DFT results

## PbZn5S4Te2 (#8)
r²SCAN+rVV10 results
directional harmonic mean hole mass ⟨1/m_h*⟩⁻¹: 0.545 m₀

## Lu2S2Te (P-3m1)
DFT (LDA) results
directional harmonic mean hole mass ⟨1/m_h*⟩⁻¹: 0.307 m₀

## Na3Sc2AlSb3H3 (#146)
DFT-PBEsol results
directional harmonic mean hole mass ⟨1/m_h*⟩⁻¹: 0.546 m₀

## YScInGaN4 (#6)
TASK results
directional harmonic mean hole mass ⟨1/m_h*⟩⁻¹: 1.132 m₀

## Co2SbAsO2 (#4)
DFT-r2SCAN results
directional harmonic mean hole mass ⟨1/m_h*⟩⁻¹: 2.410 m₀

## YSbO3 (#160)
HLE17 results
directional harmonic mean hole mass ⟨1/m_h*⟩⁻¹: 2.645 m₀

## ordered Ba0.2Ca0.8Te (#12)
DFT (LDA) results
directional harmonic mean hole mass ⟨1/m_h*⟩⁻¹: 0.311 m₀

## ordered Sn0.75Ge0.25S2 (#5)
DFT-PBEsol results
directional harmonic mean hole mass ⟨1/m_h*⟩⁻¹: 0.611 m₀
Voigt–Reuss–Hill shear modulus: 8.24 GPa
Hill-averaged Young's modulus: 20.74 GPa
highest Gamma-point phonon wavenumber of the calculated cell: 390.8 cm⁻¹
GeS2–SnS2 mixing energy (I-42d endmembers as reference): -0.815 meV per atom
Poisson's ratio from the Hill-averaged bulk and shear moduli: 0.259

## Sn4S7O (#1)
DFT (LDA) results
directional harmonic mean hole mass ⟨1/m_h*⟩⁻¹: 0.783 m₀

## ordered Sn0.5SiGe1.5N4 (#6)
DFT (LDA) results
directional harmonic mean hole mass ⟨1/m_h*⟩⁻¹: 1.210 m₀
SnSi5N8–SnGe5N8 mixing energy (Pm endmembers as reference): -5.331 meV per atom

## BaCu2Te2 (P-3m1)
DFT-PBEsol results
directional harmonic mean hole mass ⟨1/m_h*⟩⁻¹: 0.197 m₀

## ordered MgTe0.75S0.25 (#215)
AM05 results
remark: doubtful
directional harmonic mean hole mass ⟨1/m_h*⟩⁻¹: 0.622 m₀

## K2GeF2Cl4 (#139)
DFT-PBEsol results
remark: doubtful
directional harmonic mean hole mass ⟨1/m_h*⟩⁻¹: 1.262 m₀

## KAlS2 (#5)
DFT-r2SCAN results
remark: doubtful
directional harmonic mean hole mass ⟨1/m_h*⟩⁻¹: 2.538 m₀

## Cs2Sr2PBi (#99)
mBEEF results
remark: doubtful
directional harmonic mean hole mass ⟨1/m_h*⟩⁻¹: 1.019 m₀

## Cd2MgZn3Se6 (#1)
DFT (LDA) results
directional harmonic mean hole mass ⟨1/m_h*⟩⁻¹: 0.227 m₀

## K3MgCdBiO6 (C2)
DFT-r2SCAN results
remark: doubtful
directional harmonic mean hole mass ⟨1/m_h*⟩⁻¹: 2.067 m₀

## MgSc2HfO6 (R3)
MVS results
remark: doubtful
directional harmonic mean hole mass ⟨1/m_h*⟩⁻¹: 4.904 m₀

## NiHgF6 (#148)
r²SCAN+rVV10 results
remark: doubtful
directional harmonic mean hole mass ⟨1/m_h*⟩⁻¹: 3.410 m₀

## ZnHfN2 (#122)
r²SCAN+D3(BJ) results
remark: doubtful
directional harmonic mean hole mass ⟨1/m_h*⟩⁻¹: 1.080 m₀

## MgCd2BeSSe3 (#6)
r²SCAN+SOC results
directional harmonic mean hole mass ⟨1/m_h*⟩⁻¹: 0.390 m₀

## CsAuTe (#63)
r²SCAN+rVV10 results
directional harmonic mean hole mass ⟨1/m_h*⟩⁻¹: 0.632 m₀

## Cu2CdCl4 (P-42m)
GFN1-xTB (tight binding) results
remark: doubtful
directional harmonic mean hole mass ⟨1/m_h*⟩⁻¹: 4.509 m₀

## K2SeI4 (#139)
r²SCAN-L results
directional harmonic mean hole mass ⟨1/m_h*⟩⁻¹: 3.179 m₀

## Cd4SnS5 (#44)
BEEF-vdW results
directional harmonic mean hole mass ⟨1/m_h*⟩⁻¹: 2.491 m₀

## CdZrN2 (#166)
WC results
remark: doubtful
directional harmonic mean hole mass ⟨1/m_h*⟩⁻¹: 0.612 m₀

## ordered ZnS0.5Se0.25Te0.25 (#156)
BEEF-vdW results
remark: doubtful: the gap is so narrow that the bands may be inverted
directional harmonic mean hole mass ⟨1/m_h*⟩⁻¹: 0.244 m₀

## ordered Na0.8Li0.2I (#71)
DFT-PBEsol results
directional harmonic mean hole mass ⟨1/m_h*⟩⁻¹: 0.738 m₀
Voigt–Reuss–Hill shear modulus: 9.89 GPa
Hill-averaged Young's modulus: 25.05 GPa
Poisson's ratio from the Hill-averaged bulk and shear moduli: 0.267
polycrystalline longitudinal sound velocity: 2.833 km/s

## Li2YBiTe4 (#10)
mBJ results
directional harmonic mean hole mass ⟨1/m_h*⟩⁻¹: 0.323 m₀

## AuZrPO5 (#15)
DFT-PBEsol results
remark: doubtful
directional harmonic mean hole mass ⟨1/m_h*⟩⁻¹: 3.383 m₀

## K2HgSiSSe3 (#8)
DFT-r2SCAN results
remark: doubtful
directional harmonic mean hole mass ⟨1/m_h*⟩⁻¹: 1.070 m₀

## Cs2GeCl2I2 (#139)
TPSS results
directional harmonic mean hole mass ⟨1/m_h*⟩⁻¹: 0.422 m₀